Calculated properties

formula	symmetry	case	experiment	method	remark	result
CoRu₃V₄ (110)	P4/mmm	4.2 Å thick layer	-	r²SCAN	doubtful	density of states within about 0.2 eV of the Fermi level 1.059 states/eV per atom; spin polarisation near the Fermi level 37.65 %; largest spin moment on one atom 1.480 μB
HCrO₂	Cc	-	HCrO2 (phase not stated): optical gap 3.0 eV (n-type inner layer of passive film on Cr, pH 8.5 buffer, photocurrent spectroscopy)	GW (G0W0 from r2SCAN)	-	calculated widest gap near the Fermi level 4.104 eV; calculated gap between filled and empty levels 4.104 eV
Ti₂HfC (100)	Cmmm	9.2 Å thick layer	-	DFT-LDA	-	calculated band gap 0.0 eV
Al₂Ir₃Mo (110)	P4/mmm	8.1 Å thick layer	-	r2SCAN+SOC	-	surface energy 2.7 J/m2
Pd₂Mo (110)	Cmcm	8.3 Å thick layer	-	r²SCAN	-	calculated band gap 0.0 eV
Mo₃TaTi₂	-	thin (110)-oriented layer, t ≈ 9 Å, outermost Ti atoms replaced with W	-	vdW-DF2	-	work function 4.3 eV
SnIn₂CaTe₄	P2/m	neutral interstitial tin (Snᵢ), 32-atom supercell	-	r²SCAN	-	largest shift of a host atom 0.574 Å
Cu4Ge2S2Te3Se	P1	-	-	GGA-PBEsol	-	volume 22 Å³/atom
SnV₂HfS₈	Pm	ultrathin sheet, 2L	-	BEEF-vdW	-	work function 6.4 eV
Al₂MnTi (110)	P4/mmm	3.9 Å thick layer	-	GGA-PBEsol	-	density of states within about 0.2 eV of the Fermi level 0.992 states/eV per atom; spin polarisation near the Fermi level -31.64 %; largest spin moment on one atom 2.770 μB
MnCo₂CSn	P4/mmm	palladium dopant on a cobalt site (Pd_Co), on 1 of 12 sublattice sites	-	GGA-PBEsol	doubtful	substitution energy 0.8 eV
reidite (ZrSiO₄)	-	iridium dopant on a silicon site (Ir_Si), doped with 12.5% iridium	undoped ZrSiO4 (phase not stated): band gap 6.5 eV	DD-r2SCANH	doubtful	calculated widest gap near the Fermi level 2.594 eV